DFT results

Within r2SCAN, Sr2TeF2 (I4/mmm) is found to have a density of 4.96 g/cc, a formation energy ΔE_cp relative to the most competing phases of 16 meV per atom and an E_coh of 4.87 eV atom⁻¹. Experiment gives InF3 (R-3c) a density of 4.39 g/cm³ (hexagonal, 298 K) and a cohesive energy of 4.31 eV per atom (heats of formation). InF3 (indium fluoride) (R-3c) was studied in r2SCAN, where its density equals 4.83 g/cc, its formation energy ΔE_cp relative to the most competing phases equals -919 meV per atom and its E_coh equals 4.06 eV atom⁻¹. Within r2SCAN, Ba8Cu8O19 (P1) is found to have a density of 6.16 g/cc, a formation energy ΔE_cp relative to the most competing phases of 39 meV per atom, an E_coh of 4.66 eV atom⁻¹ and a total DOS at the Fermi energy of 0.16 per eV per atom. Within r2SCAN+rVV10, ZnAlAsTe (R3m) is found to have a density of 4.85 g/cc, a formation energy ΔE_cp relative to the most competing phases of 49 meV per atom and an E_coh of 3.26 eV atom⁻¹. Within r2SCAN, YPdIn5 (P4/mmm) is found to have a density of 7.82 g/cc, a formation energy ΔE_cp relative to the most competing phases of 9 meV per atom, an E_coh of 3.40 eV atom⁻¹ and a total DOS at the Fermi energy of 0.40 per eV per atom. CuPdAsSe2 (Cmc2_1) was studied in r2SCAN+rVV10, where its density equals 6.91 g/cc, its formation energy ΔE_cp relative to the most competing phases equals -1 meV per atom, its E_coh equals 3.72 eV atom⁻¹ and its total DOS at the Fermi energy equals 0.34 per eV per atom. Fe2Co3Ga (P-3m1) was studied in r2SCAN, where its density equals 8.69 g/cc, its formation energy ΔE_cp relative to the most competing phases equals 5 meV per atom, its E_coh equals 4.62 eV atom⁻¹ and its total DOS at the Fermi energy equals 0.19 per eV per atom. Ti3SiN (Cmcm) was studied in revTPSS, where its density equals 4.78 g/cc and its total DOS at the Fermi energy equals 0.47 per eV per atom. Mn3WO6 (R-3) was studied in r2SCAN+rVV10, where its density equals 6.38 g/cc, its formation energy ΔE_cp relative to the most competing phases equals 28 meV per atom and its E_coh equals 5.74 eV atom⁻¹. Fe6AlGe (P4/mmm) was studied in r2SCAN, where its density equals 7.45 g/cc, its formation energy ΔE_cp relative to the most competing phases equals 32 meV per atom, its E_coh equals 4.53 eV atom⁻¹ and its total DOS at the Fermi energy equals 0.55 per eV per atom. Measurements on Tc3Si (phase not stated) find a density of 9.822 g/cm³ (X-ray). Within r2SCAN, Tc3Si (P4/mmm) is found to have a density of 9.92 g/cc, a formation energy ΔE_cp relative to the most competing phases of 63 meV per atom, an E_coh of 6.12 eV atom⁻¹ and a total DOS at the Fermi energy of 0.71 per eV per atom. Within r2SCAN+D4, ZrGe16Si15S48 (P1) is found to have a density of 2.81 g/cc and a formation energy ΔE_cp relative to the most competing phases of 40 meV per atom. Within r2SCAN, Sc4TiN5 (C2/m) is found to have a density of 4.54 g/cc, a formation energy ΔE_cp relative to the most competing phases of 1 meV per atom, an E_coh of 6.61 eV atom⁻¹ and a total DOS at the Fermi energy of 0.16 per eV per atom. Within r2SCAN, Mg2ZrIr3 (Cmmm) is found to have a density of 12.59 g/cc, a formation energy ΔE_cp relative to the most competing phases of -2 meV per atom, an E_coh of 5.78 eV atom⁻¹ and a total DOS at the Fermi energy of 0.25 per eV per atom. Within r2SCAN+rVV10, Li2PdO3 (C2/m) is found to have a density of 5.24 g/cc and an E_coh of 4.19 eV atom⁻¹. Within r2SCAN+rVV10, Ca2CdAs2 (Cm) is found to have a density of 4.61 g/cc, a formation energy ΔE_cp relative to the most competing phases of -48 meV per atom and an E_coh of 3.50 eV atom⁻¹.